DFT results

## reaction Ti(C6H6)2(g) + Al(CH3)3(g) → TiAl(s) + 2 C6H6(g) + 3/4 C2H4(g) + 3/2 CH4(g)
r2SCAN+rVV10//rev-vdW-DF2 results
remark: this method missed its lab check, putting depositions too far uphill
electronic reaction energy: -0.91 eV
reaction free energy with each gas at 1 bar (200 °C): -2.00 eV
reaction free energy with each gas at 1 bar (300 °C): -2.23 eV
reaction free energy with each gas at 1 bar (400 °C): -2.45 eV

## amorphous mixed oxide of indium, gallium and zinc in the atomic proportions 1:3:6, Ga atom (bonded to 4 O; 3.18 Å from the defect) at interstitial H (charge -1; as H on metal; nearest metals Zn at 1.7 Å, In at 1.9 Å, Zn at 2.8 Å, Zn at 2.9 Å and Zn at 3.2 Å)
LAK on r2SCAN geometries results
remark: such values missed their lab check; a learned potential made the glass; usually not the lowest form at this charge
quadrupole coupling C_Q of ⁷¹Ga: -8.9 MHz

## ZrO2, polar orthorhombic phase (Pca21), (011) film at -1% biaxial strain
r2SCAN+rVV10 results
volume per cation site: 33.52 Å³
mean polar displacement of the anions from their fluorite sites: 0.296 Å
mean in-plane stress (positive if tensile): -3.8 GPa

## m-phase HfO2(010) film between TiN(001) contacts with 3.7 added oxygen atoms per square nanometer, Hf atom (bonded to 5 O at 1.99 to 2.19 Å and 1 F at 2.02 Å; bonded to the added F; 3.6 Å into the monoclinic HfO2(010) from the electrode's outer plane) at interstitial F (2.6 Å into the monoclinic HfO2(010) from the electrode's outer plane) in a stack
PBEsol ΔSCF on r2SCAN geometries results
remark: atoms' shifts narrowly missed their lab check; one small model of the interface; includes a wider rearrangement of the stack; the oxide's binding energies are probably too high
difference of the Hf 4f binding energy from that of gaseous HfF4 (the solid's counted from the Fermi level, and the gas's from the vacuum level): -8.82 eV

## gas-phase reaction TiF4(OH2) → TiF4 + H2O
CCSD(T)//PBE0-D3(BJ) results
remark: not checked against measurements
bond dissociation enthalpy at 298 K: 50.0 kJ/mol

## a free-standing (101) film of 5 cation layers cut from tetragonal (P42/nmc) HfO2, indexed on a 3.6 × 3.6 × 5.2 Å cell, with 3 NH3 taken up on each face per 45 Å² cell
one-shot HSE06 on r2SCAN+rVV10 orbitals and geometries results
remark: this method missed its lab check; it may have no barrier to the lower form; sensitive to the arrangement of H; only metastable; the k-mesh can miss a band edge
ionisation energy (from the bulk band edge, mean of both faces): 5.93 eV

## reaction MoBr4* + SiCl3* → MoBr3* + SiBrCl3* on Mo/Si-terminated tetragonal MoSi2(110)
RPBE//rev-vdW-DF2 results
remark: this method puts whole depositions too far uphill
reaction energy (each species adsorbed separately): 0.68 eV

## methylated a-SiO2 representing SiOCH, with surface densities of 2.8 nm⁻² for Si-CH3 and 1.4 nm⁻² for OH, reaction O-H* + Ru(EtCp)2 → O-Ru(EtCp)* + EtCpH (Ru(EtCp)2 = bis(ethylcyclopentadienyl)ruthenium) at a full inhibitor layer of butyltrihydroxysilane (bound by Si(nBu)(OH)3 → SiC4H11O3* + H*; 2.8 per nm²), 1.45 nm² cell, gas at 10 Pa
transition-state theory on HSE06-D3(BJ)//r2SCAN+rVV10 results
remark: not checked against measurements; a higher saddle may lie on the way; a lower path may exist; one patch of a glass that a learned potential made; the slab may have a lower form; with estimated vibrations
log10 of the net rate per site in s⁻¹, ignoring competing reactions (150 °C): -42.7
log10 of the net rate per site in s⁻¹, ignoring competing reactions (250 °C): -34.8
log10 of the net rate per site in s⁻¹, ignoring competing reactions (350 °C): -29.4

## amorphous InGaZnO4 of low density (4.75 g/cm³), Ga atom (bonded to 4 O; 2.20 Å from the defect) at an O vacancy holding one H (charge +1; as H on metal; the missing O was bonded to 1 In, 1 Ga and 1 Zn; nearest metals Zn at 1.8 Å, Ga at 2.2 Å, In at 2.2 Å, Ga at 3.2 Å and Zn at 3.7 Å)
r2SCAN results
remark: such values missed their lab check; a learned potential made the glass
quadrupole coupling C_Q of ⁷¹Ga: 22.3 MHz
field-gradient asymmetry η: 0.79

## Ru (0001), bare, reaction Ru(tmm)(CO)3 → C7H5O3Ru* + H* (by C-H scission; Ru(tmm)(CO)3 = tricarbonyl(trimethylenemethane)ruthenium) at a full inhibitor layer of benzaldehyde (bound by benzaldehyde → C7H5O* + ½ H2; 2.5 per nm²), less one molecule per cell,, 1.57 nm² cell
r2SCAN+rVV10 results
reacting C-H distance at the transition state: 1.51 Å
reacting H-Ru distance at the transition state: 1.67 Å
reacting C-Ru distance at the transition state: 2.21 Å

## amorphous mixed oxide of indium, gallium and zinc in the atomic proportions 10:1:1, In atom (bonded to 5 O at 2.01 to 2.23 Å), defect-free, quenched sample 2
r2SCAN with semicore states results
remark: such values missed their lab check, which had only other elements; a learned potential made the glass
quadrupole coupling C_Q of ¹¹⁵In: 384 MHz

## AlN(0001) with a mixed 3:1 NH2:NH3 termination covering all outermost Al atoms, etch step *Al + *NH2 + HI(g) → *Al-I + NH3(g) (HI turning NH2 into NH3), 1.00 nm² cell
HSE06-D3(BJ)//r2SCAN+rVV10 results
remark: not checked against measurements; a higher saddle may lie on the way; the polar slab has an unscreened field; the saddle covers only a later part of the step; the saddle covers only part of the step; the saddle may be that of another motion
reverse barrier (from the adsorbed products): 0.37 eV

## F-terminated Si(100)-(2×1) (one F per dimer atom), etch step (*Si)2(*SiF)Si• + HCl(g) → (*Si)2(*SiF)SiCl + H(g) (the dangling bond taking Cl from HCl), 1.18 nm² cell
r2SCAN+rVV10 results
remark: not checked against measurements
adsorption energy before reaction (negative if bound): -0.30 eV
reaction energy (from the separated reactants to the separated products): 0.40 eV
reaction energy (from the separated reactants to the adsorbed products, before desorption): 0.37 eV
desorption energy of the gaseous product: 0.03 eV

## alpha-AlF3, Ti interstitial, with the pure elements as reservoirs
HSE06 results
remark: a lower state may be missing; a hybrid suits this metal reservoir poorly; not checked against measurements
formation energy with Fermi level at valence band top (charge -1): 15.00 eV
formation energy with Fermi level at valence band top (charge -2): 25.00 eV

## *CH4 → *CH3 + *H over Ir(211)
harmonic transition-state theory on optB88-vdW//rev-vdW-DF2 results
remark: the same calculation in rev-vdW-DF2 missed its lab check on barriers
log10 of the forward rate constant in s⁻¹ (200 °C): 9.8
log10 of the forward rate constant in s⁻¹ (300 °C): 10.1
log10 of the forward rate constant in s⁻¹ (400 °C): 10.4
log10 of the backward rate constant in s⁻¹ (300 °C, per site at unit coverages): 4.8
log10 of the reaction probability per collision from the gas (300 °C): -1.7

## the aqueous conversion of [ZrF(OH)3(H2O)2] (distorted octahedral, singlet) to [ZrF(OH)3(H2O)3] (pentagonal bipyramidal, singlet), balanced by liquid water
ωB97M-V/SMD//B3LYP-D4 with no outer waters results
remark: not checked against measurements
standard Gibbs energy change at 25 °C: 28.7 kJ/mol